Relaxed structures from a DFT study of cyclo[C(CH3)CH2CH2CHCH] adsorbed on Si-terminated ZrSi2(021) (axes c < a < b)

They can include metastable forms and reference structures, such as a clean host or a free molecule. Learned potentials proposed many of the starting structures, and made any amorphous part.

A slab (C6H9Si36Zr18), relaxed in rev-vdW-DF2 with the first 30 atoms held:
69
Lattice="9.9472 0 0 -3.7619 9.2084 0 0 0 27.5" pbc="T T F"
Si 2.498 0.55 6
Si 4.559 3.619 6
Si 6.621 6.689 6
Si 7.399 1.712 6.352
Si -0.487 4.781 6.352
Si 1.575 7.851 6.352
Zr 9.669 0.187 7.045
Zr 1.783 3.256 7.045
Zr 3.845 6.326 7.045
Zr 4.782 1.242 7.301
Zr 6.844 4.311 7.301
Zr -1.041 7.381 7.301
Si -0.833 2.787 7.993
Si 1.229 5.856 7.993
Si 3.291 8.926 7.993
Si 2.007 0.879 8.345
Si 4.068 3.949 8.345
Si 6.13 7.018 8.345
Si 5.917 2.707 9.291
Si -1.969 5.777 9.291
Si 0.093 8.846 9.291
Si 8.756 0.8 9.642
Si 0.871 3.869 9.642
Si 2.932 6.939 9.642
Zr 3.141 2.345 10.335
Zr 5.202 5.414 10.335
Zr -2.683 8.484 10.335
Zr 6.14 0.33 10.591
Zr 8.202 3.4 10.591
Zr 0.316 6.469 10.591
Si 0.506 1.879 11.264
Si 2.567 4.959 11.268
Si 4.636 8.026 11.267
Si 5.423 3.041 11.649
Si -2.479 6.123 11.664
Si -0.421 9.184 11.662
Si 7.236 1.822 12.594
Si -0.645 4.892 12.59
Si 1.413 7.954 12.589
Si 2.233 2.911 12.992
Si 4.346 6.017 13.026
Si -3.56 9.075 12.96
Zr 4.57 1.372 13.639
Zr 6.653 4.454 13.642
Zr -1.252 7.521 13.646
Zr 1.679 5.557 13.84
Zr -0.387 2.477 13.855
Zr 3.745 8.629 13.852
Si 3.924 3.999 14.402
Si 1.808 0.95 14.502
Si 5.995 7.197 14.509
Si 7.032 1.962 14.934
Si -0.844 5.013 14.932
Si 1.224 8.101 14.93
C 3.179 4.6 16.125
H 2.391 5.402 16.066
H 2.139 2.658 16.5
H 4.838 6.08 16.685
C 4.392 5.101 16.868
H 4.485 2.157 17.032
C 2.703 3.439 17.03
C 4.005 2.932 17.671
C 4.877 4.164 17.709
H 2.044 3.861 17.808
H 6.829 3.438 18.206
H 6.64 5.202 18.384
C 6.13 4.237 18.511
H 3.854 2.471 18.66
H 5.928 4.083 19.584

A slab (C6H9Si36Zr18), relaxed in rev-vdW-DF2 with the first 30 atoms held:
69
Lattice="9.9472 0 0 -3.7619 9.2084 0 0 0 27.5" pbc="T T F"
Si 2.498 0.55 6
Si 4.559 3.619 6
Si 6.621 6.689 6
Si 7.399 1.712 6.352
Si -0.487 4.781 6.352
Si 1.575 7.851 6.352
Zr 9.669 0.187 7.045
Zr 1.783 3.256 7.045
Zr 3.845 6.326 7.045
Zr 4.782 1.242 7.301
Zr 6.844 4.311 7.301
Zr -1.041 7.381 7.301
Si -0.833 2.787 7.993
Si 1.229 5.856 7.993
Si 3.291 8.926 7.993
Si 2.007 0.879 8.345
Si 4.068 3.949 8.345
Si 6.13 7.018 8.345
Si 5.917 2.707 9.291
Si -1.969 5.777 9.291
Si 0.093 8.846 9.291
Si 8.756 0.8 9.642
Si 0.871 3.869 9.642
Si 2.932 6.939 9.642
Zr 3.141 2.345 10.335
Zr 5.202 5.414 10.335
Zr -2.683 8.484 10.335
Zr 6.14 0.33 10.591
Zr 8.202 3.4 10.591
Zr 0.316 6.469 10.591
Si 0.507 1.88 11.27
Si 2.565 4.957 11.309
Si 4.637 8.029 11.271
Si 5.424 3.037 11.634
Si -2.471 6.128 11.652
Si -0.42 9.178 11.652
Si 7.24 1.818 12.589
Si -0.633 4.892 12.579
Si 1.423 7.942 12.571
Si -3.543 9.08 12.989
Si 2.264 2.924 13.05
Si 4.334 6.018 13.06
Zr 4.584 1.356 13.594
Zr 6.658 4.451 13.59
Zr -1.25 7.526 13.64
Zr -0.391 2.48 13.853
Zr 1.653 5.566 13.91
Zr 3.748 8.632 13.858
Si 4.009 3.995 14.424
Si 1.815 0.974 14.547
Si 5.994 7.182 14.519
Si 7.011 1.973 14.925
Si -0.9 5.018 14.903
Si 1.217 8.12 14.896
C 3.667 4.064 16.341
H 1.395 3.925 16.462
C 2.276 4.547 16.638
H 3.805 3.016 16.661
H 5.495 5.32 16.653
H 3.869 7.095 16.793
C 4.563 5.031 17.165
C 2.262 5.736 17.29
C 3.669 6.248 17.482
H 0.135 5.994 17.583
H 1.086 7.505 17.665
C 1.092 6.428 17.902
H 4.853 4.526 18.101
H 3.826 6.64 18.5
H 1.161 6.352 19.002

A slab (C6H9Si36Zr18), relaxed in rev-vdW-DF2 with the first 30 atoms held:
69
Lattice="9.9472 0 0 -3.7619 9.2084 0 0 0 27.5" pbc="T T F"
Si 2.498 0.55 6
Si 4.559 3.619 6
Si 6.621 6.689 6
Si 7.399 1.712 6.352
Si -0.487 4.781 6.352
Si 1.575 7.851 6.352
Zr 9.669 0.187 7.045
Zr 1.783 3.256 7.045
Zr 3.845 6.326 7.045
Zr 4.782 1.242 7.301
Zr 6.844 4.311 7.301
Zr -1.041 7.381 7.301
Si -0.833 2.787 7.993
Si 1.229 5.856 7.993
Si 3.291 8.926 7.993
Si 2.007 0.879 8.345
Si 4.068 3.949 8.345
Si 6.13 7.018 8.345
Si 5.917 2.707 9.291
Si -1.969 5.777 9.291
Si 0.093 8.846 9.291
Si 8.756 0.8 9.642
Si 0.871 3.869 9.642
Si 2.932 6.939 9.642
Zr 3.141 2.345 10.335
Zr 5.202 5.414 10.335
Zr -2.683 8.484 10.335
Zr 6.14 0.33 10.591
Zr 8.202 3.4 10.591
Zr 0.316 6.469 10.591
Si 0.514 1.89 11.264
Si 2.571 4.951 11.267
Si 4.627 8.027 11.268
Si -2.465 6.107 11.649
Si 5.403 3.048 11.664
Si -0.414 9.194 11.662
Si 7.237 1.816 12.59
Si -0.65 4.891 12.595
Si 1.419 7.961 12.588
Si 2.262 2.933 12.96
Si 4.32 5.979 13.026
Si -3.55 9.108 12.993
Zr 4.573 1.384 13.646
Zr 6.64 4.434 13.642
Zr -1.242 7.528 13.639
Zr 3.738 8.623 13.84
Zr -0.378 2.491 13.855
Zr 1.675 5.548 13.852
Si 6.028 7.132 14.405
Si 1.866 1.037 14.502
Si 3.852 4.007 14.508
Si 7.049 1.955 14.931
Si -0.857 5.026 14.934
Si 1.211 8.081 14.93
C 5.186 7.606 16.123
H 4.157 8.059 16.058
H 0.446 0.058 16.511
H 4.384 5.531 16.678
C 5.138 6.297 16.87
C 6.092 8.465 17.037
H -2.025 7.253 17.075
C 6.173 6.178 17.728
C -2.931 7.429 17.698
H 5.453 8.938 17.804
H 7.53 4.608 18.259
H 5.808 4.169 18.413
C 6.531 4.985 18.545
H -2.571 7.739 18.692
H 6.587 5.237 19.617

A slab (C6H9Si36Zr18), relaxed in rev-vdW-DF2 with the first 30 atoms held:
69
Lattice="9.9472 0 0 -3.7619 9.2084 0 0 0 27.5" pbc="T T F"
Si 2.498 0.55 6
Si 4.559 3.619 6
Si 6.621 6.689 6
Si 7.399 1.712 6.352
Si -0.487 4.781 6.352
Si 1.575 7.851 6.352
Zr 9.669 0.187 7.045
Zr 1.783 3.256 7.045
Zr 3.845 6.326 7.045
Zr 4.782 1.242 7.301
Zr 6.844 4.311 7.301
Zr -1.041 7.381 7.301
Si -0.833 2.787 7.993
Si 1.229 5.856 7.993
Si 3.291 8.926 7.993
Si 2.007 0.879 8.345
Si 4.068 3.949 8.345
Si 6.13 7.018 8.345
Si 5.917 2.707 9.291
Si -1.969 5.777 9.291
Si 0.093 8.846 9.291
Si 8.756 0.8 9.642
Si 0.871 3.869 9.642
Si 2.932 6.939 9.642
Zr 3.141 2.345 10.335
Zr 5.202 5.414 10.335
Zr -2.683 8.484 10.335
Zr 6.14 0.33 10.591
Zr 8.202 3.4 10.591
Zr 0.316 6.469 10.591
Si 0.507 1.881 11.27
Si 2.565 4.957 11.309
Si 4.637 8.029 11.272
Si 5.423 3.036 11.634
Si -2.471 6.128 11.652
Si -0.42 9.178 11.652
Si 7.239 1.818 12.589
Si -0.634 4.892 12.577
Si 1.423 7.942 12.572
Si -3.543 9.08 12.989
Si 2.264 2.925 13.051
Si 4.333 6.018 13.06
Zr 4.583 1.356 13.595
Zr 6.657 4.452 13.589
Zr -1.251 7.526 13.639
Zr -0.391 2.48 13.852
Zr 1.651 5.565 13.911
Zr 3.747 8.633 13.858
Si 4.01 3.996 14.427
Si 1.815 0.974 14.547
Si 5.993 7.183 14.52
Si 7.01 1.973 14.925
Si -0.902 5.018 14.9
Si 1.215 8.12 14.897
C 3.666 4.071 16.343
H 1.399 3.869 16.453
C 2.26 4.516 16.631
H 3.832 3.029 16.671
H 5.453 5.385 16.652
H 3.781 7.113 16.8
C 4.532 5.067 17.165
C 2.21 5.707 17.281
C 3.601 6.258 17.482
H 0.076 5.896 17.575
H 0.976 7.438 17.651
C 1.019 6.362 17.891
H 4.84 4.573 18.101
H 3.74 6.648 18.504
H 1.09 6.291 18.991

A slab (C6H9Si36Zr18), relaxed in rev-vdW-DF2 with the first 30 atoms held:
69
Lattice="9.9472 0 0 -3.7619 9.2084 0 0 0 27.5" pbc="T T F"
Si 2.498 0.55 6
Si 4.559 3.619 6
Si 6.621 6.689 6
Si 7.399 1.712 6.352
Si -0.487 4.781 6.352
Si 1.575 7.851 6.352
Zr 9.669 0.187 7.045
Zr 1.783 3.256 7.045
Zr 3.845 6.326 7.045
Zr 4.782 1.242 7.301
Zr 6.844 4.311 7.301
Zr -1.041 7.381 7.301
Si -0.833 2.787 7.993
Si 1.229 5.856 7.993
Si 3.291 8.926 7.993
Si 2.007 0.879 8.345
Si 4.068 3.949 8.345
Si 6.13 7.018 8.345
Si 5.917 2.707 9.291
Si -1.969 5.777 9.291
Si 0.093 8.846 9.291
Si 8.756 0.8 9.642
Si 0.871 3.869 9.642
Si 2.932 6.939 9.642
Zr 3.141 2.345 10.335
Zr 5.202 5.414 10.335
Zr -2.683 8.484 10.335
Zr 6.14 0.33 10.591
Zr 8.202 3.4 10.591
Zr 0.316 6.469 10.591
Si 0.503 1.888 11.309
Si 2.575 4.959 11.271
Si 4.631 8.02 11.27
Si -0.4 9.175 11.634
Si 5.414 3.058 11.652
Si -2.482 6.109 11.652
Si 7.252 1.823 12.578
Si -0.639 4.872 12.572
Si 1.416 7.957 12.589
Si 4.343 6.011 12.989
Si 2.272 2.949 13.06
Si -3.56 9.064 13.051
Zr 4.596 1.382 13.59
Zr 6.635 4.457 13.639
Zr -1.24 7.495 13.595
Zr -0.41 2.497 13.911
Zr 1.686 5.563 13.858
Zr 3.733 8.619 13.853
Si 1.948 0.927 14.427
Si 3.932 4.113 14.519
Si 5.939 7.113 14.547
Si 6.984 1.949 14.902
Si -0.846 5.051 14.897
Si 1.187 8.112 14.925
C 1.603 1.002 16.343
H 9.28 0.833 16.459
C 0.205 1.467 16.636
H 3.411 2.288 16.653
H -2.007 9.166 16.669
H 1.762 4.04 16.799
C 2.484 1.984 17.166
C 0.173 2.657 17.287
C 1.572 3.188 17.484
H 7.989 2.881 17.578
H -1.032 4.407 17.659
C -1.008 3.33 17.898
H 2.784 1.484 18.102
H 1.72 3.579 18.504
H -0.939 3.257 18.997
